DFT results

We ran r²SCAN on an In atom (bonded to 5 O; 3.18 Å from the defect) at an O vacancy holding one H (charge -1; as H on metal; the missing O was bonded to 2 In and 1 Ga; nearest metals Ga at 1.7 Å, In at 1.8 Å, In at 2.2 Å, Ga at 3.3 Å and Zn at 3.5 Å) in a-InGaZnO4 (cooling rate 3 K/ps) (remark: such values missed their lab check, which had only other elements; a learned potential made the glass; it may ionize in a larger cell; metals trap two of the electrons, and in HSE06 such forms are almost never as stable as charge +1) and found that its quadrupole coupling C_Q of ¹¹⁵In is -275 MHz and its field-gradient asymmetry η is 0.45.